{"formula": "cesium silver actinium iodide (Cs2AgAcI6)", "sg": "P-3m1, trigonal", "xc": "r²SCAN+rVV10", "Cs 5p electron count per atom (filled states)": 6.0, "occupied Cs 5p band center relative to the valence band maximum [eV]": -8.00, "Ag 4d electron count per atom (filled states)": 9.9, "occupied Ag 4d band center relative to the valence band maximum [eV]": -2.79, "Ac 6d electron count per atom (filled states)": 1.9, "Ac 5f electron count per atom (filled states)": 0.5}
{"formula": "YScAgIn intermetallic", "sg": "F-43m, cubic", "xc": "r²SCAN", "mean atoms-in-molecules (AIM) charge on Y [e]": 1.56, "mean atoms-in-molecules (AIM) charge on Sc [e]": 1.46, "mean atoms-in-molecules (AIM) charge on Ag [e]": -1.35, "mean atoms-in-molecules (AIM) charge on In [e]": -1.68}
{"formula": "CaMn4Al8", "sg": "I4/mmm", "xc": "r²SCAN", "Drude plasma frequency [eV]": 1.66, "Fermi velocity v_F (rms) [×10⁵ m/s]": 1.97, "figure of merit ρ_0λ [×10⁻¹⁶ Ω m²]": 38.3, "smallest principal plasma frequency [eV]": 1.60, "ω_p,max [eV]": 1.69, "ρλ along the most favorable axis [×10⁻¹⁶ Ω m²]": 37.3}
{"formula": "LiNbO3-type MnSnO3", "xc": "r²SCAN+U", "effective mass of holes in the a–b plane [m_e]": 4.5, "hole effective mass along c [m_e]": 3.5}